Simulation summary

Sr3PbTe4 [P4/mmm], (110) surface, 9.8-Å-thick slab by r2SCAN meta-GGA → ionization energy 4.7 eV
TiMn2S6, neutral S vacancy defect (Vac_S) (next to 2 Mn and 1 Ti) in a sheet, 27 atoms per supercell by HISS (remark: doubtful) → ionization energy 6.3 eV
12H-CdI2 [P-3m1], freestanding sheet, N = 3 layers by N12 → ionization energy 6.1 eV
KSbF6 [Fm-3m], (001) surface, 13.6 Å film by DFT (PBEsol) → ionization energy 9.6 eV
SrMnZrN3, (110)-cut slab, ~9 Å thick, indexed on the ordered crystal's axes, outermost Sr replaced by Ba by DFT (PBEsol) → ionization energy 2.7 eV
Fr2ThI6 [P-3m1], (0001) surface, 13.7-Å-thick slab by GAM → ionization energy 5.7 eV
Cd5Se3Te2 [I-4m2], (100) surface, 6.6-Å-thick slab by r2SCAN meta-GGA → ionization energy 5.6 eV
In4AlP2Sb3 [C2], (100) surface, 4.9-Å-thick slab by HSE12s+SOC (remark: doubtful: the k-mesh, or the interpolation on it, may be too coarse) → ionization energy 4.6 eV